First-principles data

r2SCAN+D3(BJ)-ATM run on ordered LaPd2As1.5P0.5 in P-4m2, neutral As on the Pd site (site 2 of 3), 40-atom cell finished: D(E) averaged from about 0.4 eV below to about 0.4 eV above E_F = 0.340 states/eV per atom
HSE06 run on Rh2RuTa in P4/mmm finished: D(E) averaged from about 0.4 eV below to about 0.4 eV above E_F = 0.496 states/eV per atom